First-principles data

DFT (PBE) predicts that a neutral Ti-on-Ir antisite (site 2 of 2) in Ti6Ir7Al16 (Fm-3m) (29-atom cell, from the pure elements) has a formation energy of 3.41 eV.
PET-OMat-S+D3(BJ) (machine-learned potential) predicts that a neutral Se-on-S antisite (site 1 of 6) in TiSnS3Se (P3m1) (36-atom cell, from the pure elements) has a formation energy of 0.42 eV.
r2SCAN meta-GGA predicts that a neutral W vacancy in hexagonal WSi2 (P6222) (27-atom cell, W-rich) (remark: doubtful: it includes the strain energy of another functional's geometry) has a formation energy of 2.27 eV.
DFT (PBE) gives a neutral O vacancy (site 5 of 5) in Cd2SiMoO7 (Cm) (33-atom cell, from the pure elements) (remark: doubtful: it includes the strain energy of another functional's geometry) a formation energy of 3.86 eV.
DFT (PBEsol) predicts that a V_Au^0 center in rhombohedral Au3Rb2KSb2 (R-3m) (32-atom cell, from the pure elements) (remark: doubtful) has a formation energy of 0.86 eV.
rSCAN predicts that a H_i^0 center in orthorhombic HfNa3F8 (Cmcm) (24-atom cell, from the pure elements) (remark: doubtful: it includes the strain energy of another functional's geometry) has a formation energy of -4.33 eV.
DFT (PBEsol) gives a V_Zn^0 center (site 2 of 2) in monoclinic Zn3SiGe2N6 (C2/m) (36-atom cell, from the pure elements) (remark: doubtful) a formation energy of 2.05 eV.
r2SCAN meta-GGA gives an In_Ag^0 center (next to 12 Ag) in trigonal InAg3 (P-3m1) (36-atom cell, Ag-rich) a formation energy of -0.35 eV.
DFT (PBE) predicts that a Pt_i^0 center in monoclinic Ni3PtGe2Si2 (Pm) (32-atom cell, from the pure elements) has a formation energy of 0.40 eV.
PBE+D3(BJ) predicts that a H_i^0 center in hexagonal TaMo2NbS8 (P-6m2) (36-atom cell, from the pure elements) has a formation energy of -0.50 eV.
DFT (PBEsol) predicts that a V_Nb^0 center (site 1 of 2) in hexagonal ordered Ta0.25Nb0.75C (P-6m2) (32-atom cell, from the pure elements) has a formation energy of 5.19 eV.
r2SCAN meta-GGA gives a neutral Mg vacancy in MgYAg (P31m) (27-atom cell, from the pure elements) a formation energy of 1.54 eV.